Calculated properties

Compound	Space group	Case	Functional	Remark	Result
c-Si	-	S-Sb pair (S<sub>Si</sub>–Sb<sub>Si</sub>), charge 0, spin 1/2, about C3v symmetry, nucleus: S with 3 Si at 2.31 Å, part of the defect, 2.31 Å from the atom with the most spin	PBEsol on HSE06 geometries	the cell is far too small for this state	quadrupole coupling eQVzz/h of ³³S 24.6 MHz; net spin on the atom (in its Voronoi cell) 0.030 electrons
w-AlN	-	Hf-S pair (Hf<sub>Al</sub>–S<sub>N</sub>), charge +1, spin 1/2, about Cs symmetry, nucleus: S with 3 Al at 2.21 Å and 1 Hf at 2.41 Å, part of the defect, 2.41 Å from the atom with the most spin	r²SCAN on HSE06 geometries	-	quadrupole coupling eQVzz/h of ³³S 1.88 MHz; net spin on the atom (in its Voronoi cell) 0.082 electrons
alpha-quartz SiO2	P3221	Ga on Si's site next to S on O's site, charge +2, spin 1/2, about C1 symmetry, nucleus: S with 1 O at 1.58 Å and 1 Si at 2.35 Å, part of the defect and with the most spin	hybrid DFT (HSE06)	the sign means little, as η is near 1	quadrupole coupling eQVzz/h of ³³S -36.0 MHz; field-gradient asymmetry η 0.96